DFT results

* SiH3SiH2* on Co/Si-terminated CoSi(100) bearing 0.6 pre-adsorbed 1,4-diisopropyl-1,4-diazabutadiene (iPr-dad) molecules per nm², 1.56 nm² cell, iPr-dad: 1,4-diisopropyl-1,4-diazabutadiene: r²SCAN+rVV10//rev-vdW-DF2 (remark: the same calculation in rev-vdW-DF2 missed its lab check on clean surfaces; the slab's lower magnetic state isn't used; the clean surface's cell may differ in width) coverage-induced change in adsorption energy from the clean surface (positive if weaker) -0.18 eV
* MoO2Cl2(ads) on CO-precovered Mo(321) with a CO areal density of 7.2 × 10^14 cm⁻², 1.11 nm² cell: rev-vdW-DF2 (remark: this method missed its lab check on clean surfaces; the layer rearranges into a higher form than its reference, and a lower one may exist; it may split as it lands; an adsorbed state may be short-lived) coverage-induced change in adsorption energy from the clean surface (positive if weaker) 1.73 eV
* CH2 adsorbed on Ir(111) precovered with 3.1 acac per nm², 1.61 nm² cell, acac: acetylacetonate: r²SCAN+rVV10//rev-vdW-DF2 (remark: the same calculation in rev-vdW-DF2 missed its lab check on clean surfaces; the layer rearranges into a lower form than its reference; an adsorbed state may be short-lived; the layer has a lower arrangement that the search missed; the search may have missed a lower arrangement of the layer; the clean surface's cell may differ in width) coverage-induced change in adsorption energy from the clean surface (positive if weaker) 0.24 eV
* (CH3)3CNH2 adsorbed on Ru(0001) precovered with 1.3 hfac per nm², 1.59 nm² cell, hfac: hexafluoroacetylacetonate: rev-vdW-DF2 (remark: this method missed its lab check on clean surfaces; the clean surface's cell may differ in width) coverage-induced change in adsorption energy from the clean surface (positive if weaker) -0.63 eV
* SiHCl3 adsorbed on Si-terminated Mo3Si(110) precovered with 8.9 Si per nm², 1.35 nm² cell: rev-vdW-DF2 (remark: this method missed its lab check on clean surfaces; it binds differently on the clean surface) coverage-induced change in adsorption energy from the clean surface (positive if weaker) 0.01 eV
* HCO adsorbed on Rh(211) precovered with 1.7 (EtCp) per nm², 1.78 nm² cell: RPBE//rev-vdW-DF2 (remark: the same calculation in rev-vdW-DF2 missed its lab check on clean surfaces; the clean surface's cell may differ in width) coverage-induced change in adsorption energy from the clean surface (positive if weaker) -0.37 eV
* Si2H6 on amidinate-precovered (1.3 iPr-amd nm⁻²) Si-terminated CoSi2(111), 1.49 nm² cell, iPr-amd: N,N'-diisopropylacetamidinate: rev-vdW-DF2 (remark: this method missed its lab check on clean surfaces; the clean surface's cell may differ in width) coverage-induced change in adsorption energy from the clean surface (positive if weaker) 0.02 eV
* SiHI2 adsorbed on Si-terminated C54-TiSi2(111) precovered with 3.9 (Cp) per nm², 1.82 nm² cell: RPBE//rev-vdW-DF2 (remark: the same calculation in rev-vdW-DF2 missed its lab check on clean surfaces; the layer rearranges into a higher form than its reference, and a lower one may exist; an adsorbed state may be short-lived; the layer has a lower arrangement that the search missed; the clean surface's cell may differ in width) coverage-induced change in adsorption energy from the clean surface (positive if weaker) 1.73 eV